At the HISS level, the point defect In_Hf in ferroelectric orthorhombic HfO2 (net magnetization 1 μB (q = -2), 0 μB (q = -3)) (remark: one charge is never the lowest (negative U); the same atoms are lower as another defect; such barriers missed their lab check, and real ones can be far lower) shows a classical barrier for electron capture at charge state -2 (configuration-coordinate diagram) of 0.08 eV and an activation barrier for capture of an electron at charge -2, Marcus model of 0.06 eV.

According to DD-r2SCAN, Mg on In's site next to a vacancy of O in bixbyite In2O3 (Ia-3) (on the In site with 6 O neighbours at a mean 2.19 Å, net spin 1 μB at charge +2 and 0 μB at charge +1, in a metastable form at charge +1) (remark: the host also self-traps holes; from an extrapolated curve; such barriers missed their lab check, and real ones can be far lower) has a classical barrier for hole capture at charge state +1 (configuration-coordinate diagram) of 0.04 eV and a Marcus activation energy for hole capture by the defect in charge state +1 of 0.06 eV.

At the HISS level, Ag on Mg's site in MgO (Fm-3m) (net spin 1 μB at charge 0 and 0 μB at charge -1) (remark: from an extrapolated curve; such barriers missed their lab check, and real ones can be far lower) shows a classical barrier for hole capture at charge state -1 (configuration-coordinate diagram) of 0.68 eV.

At the HISS level, the Bi_Ge–O_i complex in Ge (net magnetization 1 μB (q = 0), 0 μB (q = -1)) (remark: one charge is never the lowest (negative U); the pair isn't bound at some charges; such barriers missed their lab check, and real ones can be far lower) shows a classical barrier for electron capture at charge state 0 (configuration-coordinate diagram) of 0.00 eV, an activation barrier for capture of an electron at charge 0, Marcus model of 0.00 eV and a Marcus activation energy for hole capture by the defect in charge state -1 of 0.03 eV.